Computed values

We ran r2SCAN on r2SCAN+rVV10 geometries on substitutional silicon at the Hf site in the 180° polarization domain wall lying on (100) in Pca2_1 HfO2 (reversed-tetragonal wall with registered polar layers, Q = 0, defect located at (0, 0, 0) in the non-polar parent's cell, one defect per 51 Å² of domain wall, DW motion with oxygen crossing the cation layer) (remark: not checked against measurements) and found that its ΔE‡ for motion of the undefected domain wall, same area of wall is 0.090 eV.